Rh thermal ALD on Rh(100) (precursor: RhCp(1,3-butadiene), reactant: O₃) (doses: 10 Pa for 2 s then 100 Pa for 10 s, with 5 s purges) was studied in a mean-field microkinetic model on optB88-vdW//rev-vdW-DF2 (worse than guessing on published processes) (remark: this model missed its lab check; the precursor already loosens a ligand as it lands; the model has no sink for the precursor's carbon, so any that stays limits growth; saturation is unsure, as dense layers rebuild the surface; no growth of Rh, with solid RhO2 favoured; that may be false, as this functional puts deposition too far uphill), where its net growth per cycle (GPC) of Rh at 100 °C equals 0.010 atoms/nm².